DFT results

GGA-PBE predicts that CaEuO2 (space group R-3m) has a net spin moment of 0.0 μ_B/atom.
r²SCAN predicts that K2UTcO6 (space group P4/mbm) has a cell volume per atom of 13 A^3/atom.
r²SCAN predicts that BaCaTiO4 (space group I-4) has a cell volume per atom of 18 A^3/atom.
r²SCAN predicts that Nb3As (space group Pm-3n) (non-spin-polarized) has a theoretical density of 8.73 g/cm³, an E_coh per atom of 5.97 eV atom⁻¹ and a DOS at E_F of 0.36 per eV per atom.